DFT results

We ran r²SCAN on tetragonal Mg2ZnIn8 in P4/mmm, no. 123 and found that its mean density of states in a window of roughly ±0.4 eV centred on EF is 0.412 states/eV per atom.
We ran GGA-PBEsol on tetragonal PrCu2P2 in P4/nmm, no. 129 and found that its mean density of states in a window of roughly ±0.4 eV centred on EF is 1.363 states/eV per atom, its spin polarization near the Fermi level is 82.82 % and its maximum atom-resolved spin moment is 1.983 Bohr magnetons.
We ran HISS on platinum-site magnesium in L12 PtCu3 (1/8 substitution) and found that its mean density of states in a window of roughly ±0.4 eV centred on EF is 0.178 states/eV per atom.
We ran r²SCAN on barium-site lanthanum in tetragonal Ba2AuGa3Al4 in P-4m2, no. 115 (1/8 substitution) and found that its mean density of states in a window of roughly ±0.4 eV centred on EF is 0.315 states/eV per atom.
When Sb substituting for Si (site 1 of 2) in Hf5Si4 in P41212 (1 in 16) is calculated with HISS, the mean density of states in a window of roughly ±0.4 eV centred on EF is 0.383 states/eV per atom.
We ran LDA on a neutral Te vacancy (site 2 of 7) in HfZr3SeTe7 in Pm (24-atom cell) and found that its mean density of states in a window of roughly ±0.4 eV centred on EF is 0.468 states/eV per atom.
When trigonal Zr3Ta3Al2C4 in P3m1, no. 156 is calculated with HSE06, the mean density of states in a window of roughly ±0.4 eV centred on EF is 0.267 states/eV per atom.
We ran r2SCAN+D3(BJ) on TaPt6Al in P4/mmm and found that its mean density of states in a window of roughly ±0.4 eV centred on EF is 0.271 states/eV per atom.
When orthorhombic Ni3B in Cmcm, no. 63 is calculated with OFR2, the mean density of states in a window of roughly ±0.4 eV centred on EF is 0.849 states/eV per atom.
When yttrium-site lanthanum in hexagonal YCuSi in P63/mmc, no. 194 (1/8 substitution) is calculated with r²SCAN, the mean density of states in a window of roughly ±0.4 eV centred on EF is 0.428 states/eV per atom.
We ran HSE03 on a neutral Sb vacancy in SrPdSb in I41md (30-atom cell) and found that its mean density of states in a window of roughly ±0.4 eV centred on EF is 0.391 states/eV per atom.
We ran optB88-vdW on iridium-site tin in A15 V3Ir (1/8 substitution) and found that its mean density of states in a window of roughly ±0.4 eV centred on EF is 0.918 states/eV per atom.